{"compound": "Rb3YSb2O6", "space_group": "P-3m1", "method": "r²SCAN", "mean Bader basin volume (Rb) [Å³]": 25.1, "mean Bader basin volume (Y) [Å³]": 12.6, "mean Bader basin volume (Sb) [Å³]": 27.4, "mean Bader basin volume (O) [Å³]": 16.6}
{"compound": "PtLi2Br6", "space_group": "P-31m, #162", "method": "r²SCAN+rVV10", "mean Bader basin volume (Li) [Å³]": 3.6, "mean Bader basin volume (Pt) [Å³]": 16.0, "mean Bader basin volume (Br) [Å³]": 34.2}
{"compound": "Sr2IrB10", "space_group": "Pbam", "method": "r²SCAN", "mean Bader basin volume (Sr) [Å³]": 15.9, "mean Bader basin volume (Ir) [Å³]": 18.7, "mean Bader basin volume (B) [Å³]": 9.2}
{"compound": "C10H24Ga2I6P2", "space_group": "P-1", "method": "r²SCAN+rVV10", "mean Bader basin volume (Ga) [Å³]": 14.8, "mean Bader basin volume (C) [Å³]": 10.6, "mean Bader basin volume (P) [Å³]": 11.3, "mean Bader basin volume (H) [Å³]": 6.8, "mean Bader basin volume (I) [Å³]": 51.2}
{"compound": "Ga2Ag4Sr3", "space_group": "C2/m, #12", "method": "r²SCAN", "mean Bader basin volume (Sr) [Å³]": 20.5, "mean Bader basin volume (Ag) [Å³]": 29.9, "mean Bader basin volume (Ga) [Å³]": 24.9}
{"compound": "CoTiP2O8", "space_group": "P1, #1", "method": "r²SCAN+U", "mean Bader basin volume (Co) [Å³]": 10.1, "mean Bader basin volume (Ti) [Å³]": 6.8, "mean Bader basin volume (P) [Å³]": 2.8, "mean Bader basin volume (O) [Å³]": 15.1}
{"compound": "In4Zn3AgBa2", "space_group": "P-4m2, #115", "method": "r²SCAN", "mean Bader basin volume (Ba) [Å³]": 28.2, "mean Bader basin volume (Ag) [Å³]": 25.0, "mean Bader basin volume (Zn) [Å³]": 22.1, "mean Bader basin volume (In) [Å³]": 27.8}
{"compound": "In2CuMg3Gd3", "space_group": "P-62m, #189", "method": "r²SCAN", "mean Bader basin volume (Gd) [Å³]": 21.8, "mean Bader basin volume (Mg) [Å³]": 9.5, "mean Bader basin volume (Cu) [Å³]": 41.7, "mean Bader basin volume (In) [Å³]": 42.8}